DFT results

an O vacancy in a stack of amorphous Al2O3 between W(110) electrodes, 1.3 Å from the electrode's outer plane at interface 2, at a site bonded to 1 Al + 3 W, 8.8×10¹³ per cm²; HSE06 (remark: one site in one model; not checked against measurements); defect formation energy, EF set by the metal electrode, μ from the total energy of the O₂ molecule: 4.23 eV; energy change on transferring O from this site to an interstitial site within the gate metal (negative if favorable): 4.94 eV; energy to move O from this site to the nearer interface (negative if favorable): 0.16 eV